- ZrCo₄Sn (F-43m): r2SCAN meta-GGA average net Bader charge per Zr atom 1.52 e, average net Bader charge per Co atom -0.36 e, average net Bader charge per Sn atom -0.07 e
- 3R-TaSe₂: r2SCAN+rVV10 average net Bader charge per Ta atom 1.64 e, average net Bader charge per Se atom -0.82 e
- GeAs3 (R-3m): r2SCAN+rVV10 average net Bader charge per Ge atom 0.37 e, average net Bader charge per As atom -0.12 e
- Y₂Pd₃PtAl₂ (P3m1): r2SCAN meta-GGA average net Bader charge per Y atom 1.78 e, average net Bader charge per Pd atom -1.50 e, average net Bader charge per Pt atom -2.23 e, average net Bader charge per Al atom 1.58 e
- MnSb₂H₄F₁₆ (P-1): r2SCAN+U+rVV10 average net Bader charge per Mn atom 1.71 e, average net Bader charge per Sb atom 3.41 e, average net Bader charge per H atom 0.76 e, average net Bader charge per F atom -0.72 e
- Sr₂Au₅Sn₂ (C2/m): r2SCAN meta-GGA average net Bader charge per Sr atom 1.44 e, average net Bader charge per Au atom -0.78 e, average net Bader charge per Sn atom 0.51 e
- YNi₆Zn₆ (Immm): r2SCAN meta-GGA average net Bader charge per Y atom 1.71 e, average net Bader charge per Ni atom -0.37 e, average net Bader charge per Zn atom 0.09 e
- Ni₂Se₂BrCl (Pmm2): r2SCAN+rVV10 average net Bader charge per Ni atom 0.66 e, average net Bader charge per Se atom -0.24 e, average net Bader charge per Br atom -0.35 e, average net Bader charge per Cl atom -0.49 e
- YSc₅Ni₆ (Cmmm): r2SCAN meta-GGA average net Bader charge per Y atom 1.47 e, average net Bader charge per Sc atom 1.48 e, average net Bader charge per Ni atom -1.48 e
- CaCu₃Al₂ (P6/mmm): r2SCAN meta-GGA average net Bader charge per Ca atom 1.36 e, average net Bader charge per Cu atom -1.20 e, average net Bader charge per Al atom 1.12 e
- SnSbTe₂ (P4/mmm): r2SCAN+rVV10 average net Bader charge per Sn atom 0.67 e, average net Bader charge per Sb atom 0.28 e, average net Bader charge per Te atom -0.47 e
- Y5MgZn4 (P4/mmm): r2SCAN meta-GGA average net Bader charge per Y atom 1.39 e, average net Bader charge per Mg atom -0.69 e, average net Bader charge per Zn atom -1.57 e
- LaAg₂Zn (Cmcm): r2SCAN meta-GGA average net Bader charge per La atom 1.50 e, average net Bader charge per Ag atom -0.64 e, average net Bader charge per Zn atom -0.21 e
- ScPdPtAu (I-4m2): r2SCAN meta-GGA average net Bader charge per Sc atom 1.70 e, average net Bader charge per Pd atom -0.37 e, average net Bader charge per Pt atom -0.82 e, average net Bader charge per Au atom -0.52 e
- Sr₃Pt₃In (C2/m): r2SCAN meta-GGA average net Bader charge per Sr atom 1.35 e, average net Bader charge per Pt atom -1.47 e, average net Bader charge per In atom 0.34 e
- Y2RuGe (P21/m): r2SCAN meta-GGA average net Bader charge per Y atom 1.54 e, average net Bader charge per Ru atom -1.78 e, average net Bader charge per Ge atom -1.30 e
- MnNi₆As (P4/mmm): r2SCAN meta-GGA average net Bader charge per Mn atom 0.69 e, average net Bader charge per Ni atom -0.08 e, average net Bader charge per As atom -0.20 e
- Pd8Ga2P (P4/mmm): r2SCAN meta-GGA average net Bader charge per Pd atom -0.18 e, average net Bader charge per Ga atom 0.69 e, average net Bader charge per P atom 0.06 e
- C₇H₆N₂O₃ (P2₁/c): r2SCAN+rVV10 average net Bader charge per C atom 0.13 e, average net Bader charge per H atom 0.19 e, average net Bader charge per O atom -0.59 e, average net Bader charge per N atom -0.15 e
- BaP₃NO₁₁ (P2₁/c): r2SCAN meta-GGA average net Bader charge per Ba atom 1.74 e, average net Bader charge per P atom 3.85 e, average net Bader charge per N atom 0.93 e, average net Bader charge per O atom -1.29 e
- Ca₂PtZn (P2₁/m): r2SCAN meta-GGA average net Bader charge per Ca atom 1.35 e, average net Bader charge per Pt atom -2.03 e, average net Bader charge per Zn atom -0.67 e
- Fe3Co (P-1): r2SCAN meta-GGA average net Bader charge per Fe atom 0.08 e, average net Bader charge per Co atom -0.23 e
- Sc5As2Se (Pnma): r2SCAN meta-GGA average net Bader charge per Sc atom 1.26 e, average net Bader charge per As atom -2.06 e, average net Bader charge per Se atom -1.93 e
- Sc5MgAg3 (P63/mcm): r2SCAN meta-GGA average net Bader charge per Sc atom 1.34 e, average net Bader charge per Ag atom -2.53 e
- Ti₃AlN (Cmcm): r2SCAN meta-GGA average net Bader charge per Ti atom 1.13 e, average net Bader charge per Al atom -1.44 e, average net Bader charge per N atom -1.94 e
- Mn₂FeIr (I-4m2): r2SCAN meta-GGA average net Bader charge per Mn atom 0.58 e, average net Bader charge per Fe atom 0.32 e, average net Bader charge per Ir atom -1.48 e
- Pd₂SnBi (Pmmn): r2SCAN meta-GGA average net Bader charge per Pd atom -0.53 e, average net Bader charge per Sn atom 0.67 e, average net Bader charge per Bi atom 0.39 e
- C₁₇H₁₂N₂ (P-1): r2SCAN+rVV10 average net Bader charge per C atom 0.12 e, average net Bader charge per H atom 0.05 e, average net Bader charge per N atom -1.27 e
- HfTaIr6 (P4/mmm): r2SCAN meta-GGA average net Bader charge per Hf atom 1.90 e, average net Bader charge per Ta atom 1.80 e, average net Bader charge per Ir atom -0.62 e
- Mg₅Bi (Cmmm): r2SCAN meta-GGA average net Bader charge per Mg atom 0.52 e, average net Bader charge per Bi atom -2.59 e
- Tl₂UZrO₆ (Fm-3m): r2SCAN meta-GGA average net Bader charge per Tl atom 0.76 e, average net Bader charge per U atom 3.00 e, average net Bader charge per Zr atom 2.69 e, average net Bader charge per O atom -1.20 e
- MnAu₈Ga₂ (P-1): r2SCAN meta-GGA average net Bader charge per Mn atom 1.09 e, average net Bader charge per Au atom -0.33 e, average net Bader charge per Ga atom 0.78 e